Calculations on electrons in monoclinic Cu2GeS3 (space group Cc) with r2SCAN+SOC (remark: The undoped crystal's own electrons and holes change the coefficient by 10 μV/K or more up to 10¹⁸ per cm³ at 600 K and up to 10¹⁹ at 900 K, and the second set's often at heavier doping and lower temperature too. Those values hang on the gap, and on giving electrons and holes the same relaxation time. r2SCAN usually makes a gap too narrow. HSE06 gives these bands a gap of 1.20 eV) yield a highest power factor normalised by the relaxation time at 300 K of 7.3 ×10¹⁰ W/(m K² s), a highest power factor normalised by the relaxation time at 600 K of 19 ×10¹⁰ W/(m K² s) and a highest power factor normalised by the relaxation time at 900 K of 29 ×10¹⁰ W/(m K² s).
Calculations on electrons in BiGaSe3 (space group Ama2) with HSE06+SOC yield a highest power factor normalised by the relaxation time at 300 K of 6.2 ×10¹⁰ W/(m K² s), a highest power factor normalised by the relaxation time at 600 K of 15 ×10¹⁰ W/(m K² s) and a highest power factor normalised by the relaxation time at 900 K of 22 ×10¹⁰ W/(m K² s).
Calculations on mobile electrons in Ca4SbPO (space group I4mm) with HSE06+SOC yield a maximum power factor divided by relaxation time at 600 K with a Seebeck coefficient magnitude of at least 100 μV/K of 7.4 ×10¹⁰ W/(m K² s) and a maximum power factor divided by relaxation time at 900 K with a Seebeck coefficient magnitude of at least 100 μV/K of 15 ×10¹⁰ W/(m K² s).
Calculations on electrons in BeCdGe2As4 (space group I-4) with r2SCAN+SOC (remark: The undoped crystal's own electrons and holes change the coefficient by 10 μV/K or more up to 10¹⁹ per cm³ at 900 K, and the second set's often at heavier doping and lower temperature too. Those values hang on the gap, and on giving electrons and holes the same relaxation time. r2SCAN usually makes a gap too narrow. HSE06 gives these bands a gap of 0.91 eV) yield a highest power factor normalised by the relaxation time at 300 K of 8.4 ×10¹⁰ W/(m K² s), a highest power factor normalised by the relaxation time at 600 K of 29 ×10¹⁰ W/(m K² s) and a highest power factor normalised by the relaxation time at 900 K of 52 ×10¹⁰ W/(m K² s).
With r2SCAN+SOC, we obtain for holes in Mg3Sn(CO3)4 (space group R32) (remark: The holes are so heavy that they may hop rather than move in bands, which the calculation assumes) a highest power factor normalised by the relaxation time at 300 K of 12 ×10¹⁰ W/(m K² s), a highest power factor normalised by the relaxation time at 600 K of 16 ×10¹⁰ W/(m K² s) and a highest power factor normalised by the relaxation time at 900 K of 16 ×10¹⁰ W/(m K² s).
With HSE06+SOC, we obtain for holes in NaSrAs (space group P-62m) a highest power factor normalised by the relaxation time at 300 K of 4.8 ×10¹⁰ W/(m K² s), a highest power factor normalised by the relaxation time at 600 K of 18 ×10¹⁰ W/(m K² s) and a highest power factor normalised by the relaxation time at 900 K of 33 ×10¹⁰ W/(m K² s).
Calculations on mobile electrons in Ba3CaPdO6 (space group R-3c) with HSE06+SOC (remark: The electrons are so heavy that they may hop rather than move in bands, which the calculation assumes) yield a highest power factor normalised by the relaxation time at 300 K of 15 ×10¹⁰ W/(m K² s), a highest power factor normalised by the relaxation time at 600 K of 16 ×10¹⁰ W/(m K² s) and a highest power factor normalised by the relaxation time at 900 K of 14 ×10¹⁰ W/(m K² s).
With HSE06+SOC, we obtain for mobile electrons in La2Zr2O7 (lanthanum zirconium oxide) (space group C2/m) a highest power factor normalised by the relaxation time at 300 K of 3.0 ×10¹⁰ W/(m K² s), a highest power factor normalised by the relaxation time at 600 K of 8.1 ×10¹⁰ W/(m K² s) and a highest power factor normalised by the relaxation time at 900 K of 14 ×10¹⁰ W/(m K² s).
Calculations on electrons in BaZnPb (space group P63/mmc) with HSE06+SOC yield a highest power factor normalised by the relaxation time at 300 K of 12 ×10¹⁰ W/(m K² s), a highest power factor normalised by the relaxation time at 600 K of 32 ×10¹⁰ W/(m K² s) and a highest power factor normalised by the relaxation time at 900 K of 49 ×10¹⁰ W/(m K² s).
Calculations on holes in CdSnSbP (space group Cc) with HSE06+SOC yield a highest power factor normalised by the relaxation time at 300 K of 6.0 ×10¹⁰ W/(m K² s), a highest power factor normalised by the relaxation time at 600 K of 21 ×10¹⁰ W/(m K² s) and a highest power factor normalised by the relaxation time at 900 K of 40 ×10¹⁰ W/(m K² s).
With r2SCAN+SOC, we obtain for holes in KErO2 (space group R-3m) a highest power factor normalised by the relaxation time at 300 K of 25 ×10¹⁰ W/(m K² s), a highest power factor normalised by the relaxation time at 600 K of 44 ×10¹⁰ W/(m K² s) and a highest power factor normalised by the relaxation time at 900 K of 53 ×10¹⁰ W/(m K² s).
With HSE06+SOC, we obtain for mobile electrons in cadmoindite (cadmium thioindate) a maximum power factor divided by relaxation time at 900 K with a Seebeck coefficient magnitude of at least 100 μV/K of 7.9 ×10¹⁰ W/(m K² s).